Computed values

amorphous Zr0.6Mg0.4O1.37N0.15 on InGaAs2 by dielectric-dependent PBE0 (remark: a learned potential made the glass; this method failed its lab check) → computed energy gap of the insulator 5.134 eV
P63/mmc ZrNi3(10-10) on Pnma GeS(100) by r2SCAN+rVV10 → minimum distance across the interface d_min 2.27 angstrom, dipole potential step across the interface -0.26 eV
GaAs(110) [F-43m]/ZnGa2O4(110) [Fd-3m] by r2SCAN+rVV10 → work of interfacial separation 1.15 J m⁻², minimum distance across the interface d_min 1.93 angstrom, dipole potential step across the interface -0.03 eV
P-62m TaN(10-11) on I-43d Bi4Ge3O12(110) by r2SCAN+rVV10 → minimum distance across the interface d_min 1.86 angstrom, dipole potential step across the interface -0.33 eV
amorphous Nd2O3 on InP by dielectric-dependent PBE0 (remark: a learned potential made the glass; this method failed its lab check; 4f levels left out) → computed energy gap of the insulator 4.952 eV
Fe3Al(110) [Fm-3m] on top of MgAl2O4(110) [Fd-3m] by r2SCAN+rVV10 with HSE06 band edges (remark: this method failed a lab check: a barrier's change between two metals on one substrate) → electron Schottky barrier 2.89 eV, hole Schottky barrier 4.38 eV
DyCl3(001) [Cmcm]/AlNbO4(001) [C2/m] junction by r2SCAN+rVV10 with HSE06 band edges (remark: 4f levels left out) → hole barrier from DyCl3 into AlNbO4 -0.89 eV, electron barrier from AlNbO4 into DyCl3 -1.22 eV
Fm-3m VH2(111) on Pnma Sr2Sn(100) by r2SCAN+rVV10 with HSE06 band edges (remark: this method failed a lab check: a barrier's change between two metals on one substrate) → electron Schottky barrier 0.56 eV, hole Schottky barrier -0.03 eV
I-42d CuInS2(103) on Pnma Cs2S(100) by r2SCAN+rVV10 with HSE06 band edges → hole barrier from CuInS2 into Cs2S 0.02 eV, electron barrier from Cs2S into CuInS2 -2.01 eV
Hf2Ga3 on top of 4H-SiC(0001) by r2SCAN with HSE06 band edges (remark: this method failed its lab check) → electron Schottky barrier 1.04 eV, hole Schottky barrier 2.10 eV
Pd(111) on YPO4(100) (zircon structure) by r2SCAN+rVV10 (remark: this method failed a lab check: a work of adhesion's change between two substrates) → work of separation (WoS) 0.84 J m⁻², W_ad (capped at 2γ_metal) 0.84 J m⁻², contact angle 124 °
Zr(0001)/SrF2(110) by r2SCAN+rVV10 → interfacial spacing d 2.52 angstrom
LaCu2(10-11) [P6/mmm] on top of La2O2Te(101) [I4/mmm] by r2SCAN+rVV10 with HSE06 band edges (remark: this method failed a lab check: a barrier's change between two metals on one substrate) → electron Schottky barrier 0.63 eV, hole Schottky barrier 1.99 eV
crystalline MoTaN2 on amorphous HfSiO4 with 4.5 O/nm² between them by r2SCAN meta-GGA (remark: a learned potential made the glass) → Φ_m,vac (separated metal slab) 5.509 eV
Pm-3m NdCd(110) on P4mm PbTiO3(100) by r2SCAN+rVV10 (remark: this method failed a lab check: work of separation) → work of interfacial separation 2.33 J m⁻²
CuZn on top of Si(100) by r2SCAN meta-GGA → areal energy density of the interface 0.96 J m⁻²